Task: estimate the r2SCAN+rVV10 result for AlIrSe3 (#148).
Answer: mass per unit volume 7.65 g/cm³, decomposition energy (negative if stable) 117 meV/atom and cohesive energy 4.47 eV/atom

Task: estimate the r2SCAN result for Fe10Co3Si11 (P3).
Answer: mass per unit volume 6.59 g/cm³, decomposition energy (negative if stable) 35 meV/atom, cohesive energy 4.97 eV/atom and electronic density of states at the Fermi level N(E_F) 0.19 per eV per atom

In the lab, MoO3 (Pnma) shows a density of 4.7 g/cm³ (298 K). In the lab, MoO3 (orthorhombic, Pnma) shows a cohesive energy of 2136 kJ/mol (atomization energy at 0 K).
Task: estimate the r2SCAN+rVV10 result for molybdenum(VI) oxide-II (#11).
Answer: mass per unit volume 4.84 g/cm³, decomposition energy (negative if stable) 24 meV/atom and cohesive energy 5.71 eV/atom

Task: estimate the r2SCAN result for MoO8Re3 (#3).
Answer: mass per unit volume 10.34 g/cm³, decomposition energy (negative if stable) 4 meV/atom, cohesive energy 5.95 eV/atom and electronic density of states at the Fermi level N(E_F) 0.27 per eV per atom